{"compound": "ordered NbSe₀.₅S₁.₅", "space_group": "#156", "method": "r2SCAN+rVV10", "nearest neighbours (Nb–S) [Å]": 2.47, "nearest neighbours (Nb–Se) [Å]": 2.60}
{"compound": "Ag2 Pd8 Sc1", "space_group": "#12", "method": "r2SCAN", "permittivity at 633 nm (ε1)": -5.6, "permittivity at 633 nm (ε2)": 24}